According to DFT (PBEsol), the (110) surface of SnPtO4 in I41md (4.6 Å film) has a surface energy of 1.5 J/m2.

According to DFT (PBEsol), the Ti3Sb(111) surface in Pm-3m (7.1 Å thick) has a surface energy of 1.5 J/m2.

At the MACE-MPA-0 (machine-learned potential) level, the (101) surface of VW2Cr3 in P4/mmm (11.2 Å film) shows a surface energy of 3.6 J/m2.

According to MS2, the (110) surface of HfSeTe in F-43m (11.0 Å film) (remark: doubtful: it includes the strain energy of another functional's geometry) has a surface energy of 0.4 J/m2.

At the DFT (r2SCAN) level, the Sr2MgNiIn6(10-10) surface in P-3m1 (6.0 Å thick) shows a surface energy of 0.7 J/m2.

According to PET-OMat-S+D3(BJ) (machine-learned potential), the Al2CS(110) surface in I-42d (8.9 Å thick) has a surface energy of 1.8 J/m2.

At the DFT (PBEsol) level, the (100) surface of BaSO4 in Pnma (13.3 Å film) shows a surface energy of 0.6 J/m2.

According to PET-OMAD-S (machine-learned potential), the (100) surface of Pd7CuAs2 in I4/mmm (4.0 Å film) has a surface energy of 1.3 J/m2.

At the MACE-MPA-0 (machine-learned potential) level, the (100) surface of IrPdGe in P4/nmm (3.8 Å film) shows a surface energy of 1.4 J/m2.

According to PET-OMat-S (machine-learned potential), the (100) surface of Fe3PdNi6 in P21/m (12.6 Å film) has a surface energy of 2.2 J/m2.

According to optB88-vdW, the RbInP(010) surface in C2/m (8.3 Å thick) (remark: doubtful: it includes the strain energy of another functional's geometry) has a surface energy of 0.6 J/m2.

According to DFT (PBEsol), the ilmenite-type ZnSnO3(11-20) surface in R-3 (10.6 Å thick) (remark: doubtful: the cell isn't fully relaxed) has a surface energy of 1.3 J/m2.